chalcopyrite AgInS₂ by SOGGA => formation energy -0.40 eV/atom
ordered Mg₀.₅Zn₀.₅Cl [C2/m] by DFT-PBEsol (remark: doubtful: it relaxed to a cell whose proportions differ from the given one's by over 8%) => mean electronic relative permittivity 5.587, long-wavelength refractive index (mean over directions) 2.364
Co₇Au [Fm3̄m] by DFT-PBEsol => density of states within about 0.2 eV of the Fermi level 1.210 states/eV per atom, spin polarisation near the Fermi level -76.90 %, shear modulus (Hill average) 103.6 GPa, Young's modulus (Hill average) 269.9 GPa, elastic constant C11 303.6 GPa, elastic constant C12 190.2 GPa
rock-salt WN by DFT-HSE06 => calculated band gap 0.00 eV
La₂YTi [Pmmm], on the lattice of La2YSc by r²SCAN+SOC => density of states within about 0.2 eV of the Fermi level 1.367 states/eV per atom
WAl₂ [Cmcm], at 1.5 GPa by DFT-r2SCAN => lattice constant a 3.700 Å, lattice constant b 13.15 Å, lattice constant c 3.668 Å, density 8.852 g/cm³, mean distance to the nearest neighbour 2.612 Å, shortest distance from W to its first shell of neighbours 2.626 Å
Cu₂BiAlOSe₃ [P1] by DFT-HSE06 => volume 20.9 Å³/atom
Cd₄SSeTe₂ [R3m] by DFT (LDA) (remark: doubtful: it includes the strain energy of another functional's geometry) => formation energy -0.43 eV/atom
Sc₂InGaN₄ [R3m] by CAM-B3LYP => calculated smallest direct gap 5.949 eV
ScPd₄ZnGa₂ [P4/mmm] by DFT-HSE06 (remark: without LO-TO splitting) => highest zone-center phonon 257 cm-1
CrGa₂O₄ [P3̄m1] by DFT-r2SCAN => magnetic moment 0.50 μB/atom
Ag3AsS2Te2 [C2] by DFT-r2SCAN => mean distance from the As site to its 2 nearest neighbours 2.220 Å
PtO₂ [P3̄m1], on the lattice of NiO2 by LDA+U (remark: doubtful: it relaxed to a cell whose proportions differ from the given one's by over 8%) => lowest optical phonon at the zone centre (negative if imaginary) 607.6 cm⁻¹
ordered Cd₀.₆Hg₀.₄Se [R3m], +0.5% biaxial strain in the (10-10) plane by DFT-r2SCAN => lowest optical phonon at the zone centre (negative if imaginary) 17.28 cm⁻¹
ordered GaSe₀.₂₅S₀.₇₅ [Cm] by MACE-MPA-0+D3(BJ) (machine-learned potential) => bulk modulus 37 GPa
SrSnP [P4/nmm] by r²SCAN+rVV10 => formation energy -0.89 eV/atom